At the r2SCAN with half a core hole level, an O atom (neighbours Zn at 1.92 Å (which has 4 O), In at 2.09 Å (4 O), In at 2.45 Å (6 O), In at 2.48 Å (5 O); 2.73 Å from the defect) at an O vacancy (charge +2; the missing O was bonded to 2 In and 1 Zn; nearest metals In at 2.2 Å, Zn at 2.3 Å, In at 2.4 Å, Ga at 3.2 Å and In at 3.5 Å) in InGaZnO4 (amorphous, low density, 4.75 g/cm³) (remark: such values missed their lab check; a learned potential made the glass; includes a lasting rearrangement of the glass) shows a shift of the onset of the O K-edge absorption (relative to the same atom without the defect) of -1.02 eV and a shift of the centroid of the O K-edge absorption (relative to the same atom without the defect) of -0.08 eV.